Simulation summary

The reaction SbH3(g) → SbH2* + H* (dissociative adsorption; SbH2 goes to the Ga atom and H to the Sb atom) at two bonded surface atoms (bare Ga and bare Sb) on GaSb(110) clean surface (surface supercell of 1.58 nm²) was studied in rev-vdW-DF2//r2SCAN+rVV10 (remark: not checked against measurements), where its adsorption energy of the reactant before it reacts (negative values mean binding) equals -0.49 eV and its energy of reaction, from isolated reactants to product equals -0.31 eV.
Within HSE06 on r2SCAN geometries, an O atom (bonded to 4 Zn; 3.06 Å from the defect) at an O vacancy holding one H (charge -1; as H on metal; the missing O was bonded to 2 In and 2 Zn; nearest metals Zn at 1.8 Å, In at 2.3 Å, In at 2.4 Å, Zn at 2.7 Å and Zn at 3.6 Å) in amorphous In-Zn mixed oxide with a molar In-to-Zn ratio of 1:5 (remark: such values missed their lab check; a learned potential made the glass; it may ionize in a larger cell; metals trap two of the electrons, and in HSE06 such forms are almost never as stable as charge +1) is found to have a ¹⁷O NMR quadrupolar coupling parameter C_Q of -2.35 MHz.
A surface Si atom (bonded to 3 N, and to O of the adsorbate; 0.4 Å above the adsorbate-free surface's top heavy atom; one of 2 alike) beside intact adsorbed O3 on bare β-Si3N4(10-10) (coverage 0.76 per nm²) was studied in r2SCAN+rVV10 (remark: a bond of the surface opens), where its min. Si-N bond distance equals 1.70 Å, its longest Si–N bond equals 1.73 Å and its Si–O(ads) bond length equals 1.69 Å.
the reaction Ir(EtCp)(cod)* → Ir(cyclo[C(CHCH3)CHCHCHCH])(cod)* + H* on Ir(211) precovered with 7.7 O per nm² (1.82 nm² cell, cod: 1,5-cyclooctadiene) was studied in harmonic transition-state theory on rev-vdW-DF2 (remark: this method missed its lab check on clean surfaces' barriers; may be too fast, as any rise to the separated fragments isn't counted), where its base-10 logarithm of the forward reaction rate constant in s⁻¹ at 200 °C equals 0.7, its base-10 logarithm of the forward reaction rate constant in s⁻¹ at 300 °C equals 2.8 and its base-10 logarithm of the forward reaction rate constant in s⁻¹ at 400 °C equals 4.3.
Within HSE06 ΔSCF on r2SCAN+rVV10 geometries, a C atom (in C5H9N2, which has no bond to the surface; bonded to H, C and N; one of 2 alike) of reacted 1,3-dimethylimidazol-2-ylidene (turned into C5H9N2 (with H from the slab, with no bond to the surface)) on amorphous SiO2 with 2.1 OSiMe3 and 2.1 OH per nm² (coverage 0.69 per nm²) (remark: its lab check passed, but had no case like this; one small patch, and a learned potential made the glass; the surface is metastable, as it has a lower form; other products may be lower) is found to have a C 1s BE (vs. E_vac of the adsorbate-free surface, one-point calibration to experiment) of 291.88 eV.
Within rev-vdW-DF2, the reaction Co(Me-amd)2* → Co(CH3NC(CH2)NCH3)(Me-amd)* + H* on Si-terminated CoSi2(111) precovered with 6.1 I per nm² (1.49 nm² cell, Me-amd: N,N'-dimethylacetamidinate) (remark: this method missed its lab check on clean surfaces' barriers; an adsorbed state may be short-lived; the surface itself rearranges; the search may have missed a lower arrangement of the layer) is found to have a reaction barrier measured from the adsorbed reactant of 2.04 eV.
Within HISS, P_O in rutile SnO2 (spin-polarized, total moment 0 μB at charge state +7 and 1 μB at charge state +6, not the lowest-energy structure but a metastable one at charge state +6) (remark: it has rearranged away from the named sites; one charge is never the lowest (negative U); an unsure charge correction) is found to have a configuration-coordinate difference ΔQ between the q = +7 and q = +6 equilibrium geometries of 3.47 amu^½ Å and a largest shift in atomic position between the relaxed +7 and +6 charge states of 0.22 Å.
A surface Zr atom (bonded to 6 O, and to N of the adsorbate; 1.5 Å below the adsorbate-free surface's top heavy atom) beside intact adsorbed NMe3 on OH-terminated m-ZrO2(-111) (4.5 bridging OH nm⁻²) (coverage = 0.75/nm2) was studied in HSE06 ΔSCF on r2SCAN+rVV10 geometries (remark: its lab check passed, but had no case like this; its calibration, in a metal, may not carry over; less sure for a transition metal in a compound), where its Zr 3d5/2 BE (vs. E_vac of the adsorbate-free surface, one-point calibration to experiment) equals 185.92 eV.